DFT results

Formula; Space group; Case; Theory; Calculated band gap [eV]
Br6 K1 V1; F-43m, cubic; -; evGW@r²SCAN; 3.10
Ba1 Hf1 Se3; P6_3/mmc, hexagonal; -; LAK; 0.18
C2H6Cl5TaTe; Cmc2_1, orthorhombic; -; HSE06+D3(BJ); 2.74
As1 Hf1 Sb1 Ti1; P3m1, trigonal; ordered P3m1 structure with 12% unlike-atom pairs; HSE12; 0.00
C6H20Cl2N2O10; C2/c; at 6 GPa; DFT-LDA; 6.08
MgZnSe2; R3m; +1.6% biaxial strain in the (10-10) plane; DFT (PBEsol); 1.43
Au1 Mn3 N1; P-4m2, tetragonal; (110) biaxial strain, ε∥ = +3%, ε⊥ = 0; PBEsol+DMFT; 0.00
Al1 As2 Ga1; P3m1, trigonal; -; HSE06 hybrid DFT; 1.62
Ni2 P2 U1; P4/nmm, tetragonal; -; HSE06 hybrid DFT; 0.00
C10H14O4Pt; P-1, triclinic; -; HSE06+D3; 3.62
Zr4Ir4Si3Ge; Pm; -4.5% uniaxial strain along [100], other dimensions held; DFT (PBEsol); 0.00
Cd2 Hg3 S5; R3m, rhombohedral; -; HSE06 hybrid DFT; 0.93
Ir1 Pt1; I4_1/amd, tetragonal; -; HISS; 0.00
Ba3Mg2Cu2As4; P-3m1; -; DFT-LDA; 0.20
TiNAt; Pmmn; on the lattice of HfNAt; B3PW91; 0.53
Ni5AgCu4Bi2; Cm; on the lattice of Ni5AgCu4Sn2; HSE06 hybrid DFT; 0.00